Simulation summary

crystal; symmetry; case; method; remark; result
C(CH2CH)CH(O)CHCHCHCH ring adsorbed on Ru(10-11); -; -; rev-vdW-DF2; -; "net Bader charge on the adsorbate -1.24 e; work function change on adsorption (one adsorbate per 0.93 nm²) -1.01 eV; highest harmonic wavenumber of the adsorbate 3078 cm-1"
low-density amorphous InGaZnO4 (4.75 g/cm³); -; "O atom (bonded to 1 In, 1 Ga and 2 Zn; 3.23 Å from the defect) at an O vacancy (charge +2; the missing O was bonded to 1 In, 1 Ga and 2 Zn; nearest metals Zn at 2.0 Å, Ga at 2.1 Å, Zn at 2.1 Å, In at 2.9 Å and Zn at 3.1 Å)"; r2SCAN; "such values missed their lab check; a learned potential made the glass"; "quadrupole coupling C_Q of ¹⁷O 3.80 MHz; field-gradient asymmetry η 0.81"
bare Si(100), with buckled dimers (p(2×2)); -; reaction PCl3 → PCl2* + Cl*, 1.18 nm² cell; r2SCAN+rVV10; not checked against measurements; reaction energy (from the separated reactants to the adsorbed products) -3.23 eV
acid dissociation [Cu(C2HO4)(H2O)5]⁺(aq) ⇌ [Cu(C2O4)(H2O)4](aq) + H2O + H⁺(aq); -; ligand, in any protonation state: oxalate; ωB97M-V/SMD//B3LYP-D4 with no outer waters and a literature proton hydration energy; "this method missed its lab check; the method's mean absolute error on like measurements is 4.1 log units"; "pKa at 25 °C -6.0; standard Gibbs energy of reaction at 25 °C -34.1 kJ/mol"
amorphous Al2O3 with 7.2 OH per nm²; -; "reaction C5H9O2* + H2 → tBuCOOH + H* at a full inhibitor layer of pivalic acid (bound by tBuCOOH + OH* → C5H9O2* + H2O; 3.6 per nm²), 1.11 nm² cell, gas at 10 Pa"; transition-state theory on rev-vdW-DF2//r2SCAN+rVV10; "r2SCAN+rVV10 missed its lab check on layers' densities and losses; a higher saddle may lie on the way; one patch of a glass that a learned potential made; the loss may only thin the layer; the slab has a lower form"; "log10 of the net rate per site in s⁻¹, ignoring competing reactions (150 °C) -16.8; log10 of the net rate per site in s⁻¹, ignoring competing reactions (250 °C) -12.0; log10 of the net rate per site in s⁻¹, ignoring competing reactions (350 °C) -9.2; log10 of the net rate per site in s⁻¹, ignoring competing reactions (450 °C) -7.5"
α-quartz SiO2(0001) with 9.7 geminal silanols per nm²; -; etch step (*O)2SiF2 + H2O(g) + H2O(g) → (*O)SiF2(OH) + *OH + H2O(g) (H2O breaking the Si-O back bond, with a second H2O as the proton's relay), 1.44 nm² cell; r2SCAN+rVV10; -; lower bound on the transition state's imaginary frequency 238 cm-1
monoclinic hafnium oxide; -; (F_{O}–C_{O}) defect complex, charge +2, spin 1/2, on the O site with 3 Hf at a mean 2.08 Å and the O site with 3 Hf at a mean 2.08 Å, about C1 symmetry, nucleus: Hf with 5 O at 2.09 to 2.16 Å, 1 C at 2.20 Å and 1 F at 2.25 Å, 2.2 Å from the atom with the most spin; HSE06; the isotropic part lacks core polarization; "isotropic ¹⁷⁷Hf hyperfine coupling a 1.99 MHz; axial ¹⁷⁷Hf hyperfine coupling b (A∥ = a + 2b) 4.17 MHz"
bare Mo(110); -; "reaction [O]* + MoO2(acac)2 → acac* + [O]MoO2(acac) (MoO2(acac)2 = bis(acetylacetonato)dioxomolybdenum) at a full inhibitor layer of acetic acid (bound by AcOH → C2H3O* + O* + ½ H2; 3.9 per nm²), 1.54 nm² cell, gas at 10 Pa"; transition-state theory on r2SCAN+rVV10; "not checked against measurements; no saddle was found; the products lie above the transition state; with estimated vibrations"; "log10 of the net rate per site in s⁻¹, ignoring competing reactions (150 °C) -51.2; log10 of the net rate per site in s⁻¹, ignoring competing reactions (250 °C) -37.4; log10 of the net rate per site in s⁻¹, ignoring competing reactions (350 °C) -28.0"
surface dissociation step NHNH(ad) → 2 NH(ad) on nickel(111); -; -; optB88-vdW//rev-vdW-DF2; the same calculation in rev-vdW-DF2 missed its lab check; "activation barrier from the adsorbed reactant 0.45 eV; energy of the transition state relative to the gas-phase reactant -1.41 eV"
Mn–Os pair (neutral atoms, isolated); -; lowest potential curve found, separated-atom asymptote set to zero; scalar-relativistic ωB97M-V; not checked against measurements; "interaction energy (0.7 Å apart) 699.2 eV; interaction energy (0.8 Å apart) 390.8 eV; interaction energy (0.9 Å apart) 225.1 eV"
alpha-silicon nitride; P31c; P_{i}; r2SCAN; -; "Bader charge of the P atom (defect charge +3) 1.67 e; Bader charge of the P atom (defect charge +2) 1.08 e; Bader charge of the P atom (defect charge +1) 0.50 e; Bader charge of the P atom (defect charge 0) -0.01 e; Bader charge of the P atom (defect charge -1) -0.49 e; Bader charge of the P atom (defect charge -3) -1.84 e"
oxygen vacancy near the a-HfO2/a-InGaZn4O7 interface; -; 0.8 Å deep in a-HfO2 from interface 2, bonded to 3 Hf, for EF at the valence band edge of a-InGaZn4O7 and O2 molecules as the reservoir; r2SCAN; "one site in one model; the defect moves or rebonds away from this site; not converged with the cell's size; a lower structure may be missing; not checked against measurements"; formation energy (charge +2) -0.38 eV